DFT results

## NbP (I41md), free-standing 1.21 nm diameter [100] nanowire, 24 atoms per repeat, as Nb12P12
RPBE on rescaled r²SCAN geometries results
density of states at the Fermi level: 0.471 states/(eV atom)

## scandium trialuminide (#221), randomly distributed Sc vacancies, concentration 48% on the scandium sublattice, 12.0 per 100 sites overall
LDA on PBEsol geometries results
density of states at the Fermi level: 0.39 states/(eV atom)

## ruthenium monosilicide (#221), randomly distributed Si vacancies, concentration 6% on the silicon sublattice, 2.8 per 100 sites overall
r²SCAN on PBEsol geometries results
density of states at the Fermi level: 0.19 states/(eV atom)

## osmium (#194), free-standing (11$\bar{2}$0) slab, 1.1 nm thick,, number of atomic layers N = 8
PBEsol on rescaled r²SCAN geometries results
remark: the relaxation wasn't fully converged; functionals differ widely on its moments
density of states at the Fermi level: 1.10 states/(eV atom)

## Cu (Fm-3m), free-standing 0.76 nm thick (110) film, 6 atomic layers, with 5.5 O atoms/nm² adsorbed in an ordered layer on the top face
DFT-r2SCAN results
electronic density of states D(E$_F$) per atom of the conducting material: 0.446 states/(eV atom)

## Co$_{80}$Si$_{20}$ as a non-crystalline solid, melt-quenched, begun with parallel moments
DFT-PBEsol results
remark: a learned potential made the glass
density of states at the Fermi level: 1.1 states/(eV atom)

## Rh$_{80}$N$_{20}$ as a non-crystalline solid, amorphized by a melt-quench cycle
r²SCAN on PBEsol geometries results
remark: some light atoms bonded to each other; a learned potential made the glass
density of states at the Fermi level: 1.1 states/(eV atom)

## Ni2Si (Pnma), randomly placed Si atoms on Ni sites, 3.1 per 100 lattice sites, or 5% of the Ni sites
r²SCAN on PBEsol geometries results
density of states at the Fermi level: 0.43 states/(eV atom)

## iridium monosilicide (#62), free-standing [001] NW (diameter 0.42 nm), Ir$_3$Si$_3$ per period, 6 atoms in total
PBEsol on rescaled r²SCAN geometries results
remark: partly reconstructed from the ideal cut
N(E$_F$) (with broadening, E$_F$ within the gap): 0.0862 states/(eV atom)

## amorphous MoSi2, melt-quenched
LDA on PBEsol geometries results
remark: a learned potential made the glass
density of states at the Fermi level: 0.39 states/(eV atom)
energy above the I4/mmm crystal: 0.439 eV/atom

## NbSi2 (P6222), randomly placed Nb vacancies, 12.2 per 100 lattice sites, or 37% of the Nb sites
r²SCAN on PBEsol geometries results
density of states at the Fermi level: 0.33 states/(eV atom)

## palladium silicide (#189), free-standing (0001) slab, 0.55 nm thick,, 3 atomic layers, both surfaces Pd/Si-terminated and cleaved 1.75 Å above the next Pd/Si layer
PBEsol + non-self-consistent spin-orbit coupling on rescaled r²SCAN geometries results
density of states at the Fermi level: 0.758 states/(eV atom)

## zirconium trialuminide (#139), randomly distributed Al vacancies, Al3Zr-type structure, defects on 8% of Al positions, 5.8 per 100 lattice sites overall
DFT-PBEsol results
density of states at the Fermi level: 0.38 states/(eV atom)

## rhodium silicide (#62), randomly distributed Rh vacancies, concentration 24% on the rhodium sublattice, 12.0 per 100 sites overall
LDA on PBEsol geometries results
density of states at the Fermi level: 0.34 states/(eV atom)

## titanium aluminide (#123), randomly distributed Al_Ti substitutional defects, concentration 24% on the titanium sublattice, 11.8 per 100 sites overall
LDA on PBEsol geometries results
density of states at the Fermi level: 0.64 states/(eV atom)

## Al3Ti (I4/mmm), antisite disorder, D022 structure, long-range order parameter 0.00, where 1 is ordered and 0 random
r²SCAN on PBEsol geometries results
remark: a cell changed shape, which a film might not allow
density of states at the Fermi level: 0.58 states/(eV atom)
total energy per atom referenced to the perfect lattice: 0.228 eV per atom

## Mo$_3$Al (#223), free-standing (111) slab, 0.75 nm thick,, 11 atomic planes, top and bottom surfaces terminated by aluminum
PBEsol on rescaled r²SCAN geometries results
density of states at the Fermi level: 0.821 states/(eV atom)

## ruthenium aluminide (#221), free-standing (110) slab, 0.63 nm thick,, slab of 3 atomic layers, ordered Cl adlayer (7.9 atoms/nm²) on the top surface
PBEsol on rescaled r²SCAN geometries results
remark: functionals differ widely on its moments
electronic density of states D(E$_F$) per atom of the conducting material: 0.758 states/(eV atom)

## tantalum arsenide (#109), free-standing [100] NW (diameter 1.64 nm), Ta$_{21}$As$_{21}$ per period, 42 atoms in total
RPBE on rescaled r²SCAN geometries results
remark: partly reconstructed from the ideal cut; functionals differ widely on its moments; its moments gain little, and may vanish with more k-points
density of states at the Fermi level: 0.508 states/(eV atom)

## ruthenium (#194), free-standing (0001) slab, 1.07 nm thick,, slab of 5 atomic layers, ordered O adlayer (7.9 atoms/nm²) on the top surface
PBEsol on rescaled r²SCAN geometries results
electronic density of states D(E$_F$) per atom of the conducting material: 0.931 states/(eV atom)

## tungsten disilicide (#139), disorder due to antisite defects, long-range order parameter S = 0.90, with 1 fully ordered and 0 fully disordered
DFT-PBEsol results
density of states at the Fermi level: 0.23 states/(eV atom)
total energy per atom referenced to the perfect lattice: 0.151 eV per atom

## TiC (Fm-3m), randomly placed O atoms on C sites, 12.0 per 100 lattice sites, or 24% of the C sites
DFT-PBEsol results
density of states at the Fermi level: 0.32 states/(eV atom)

## cobalt aluminide (#221), free-standing (110) slab, 1.2 nm thick,, number of atomic layers N = 6
RPBE on rescaled PBEsol geometries results
density of states at the Fermi level: 0.553 states/(eV atom)

## tantalum disilicide (#180), randomly distributed O interstitials, 5.8 defects per 100 lattice sites
DFT-PBEsol results
remark: the interstitials may not be on their most stable site
density of states at the Fermi level: 0.33 states/(eV atom)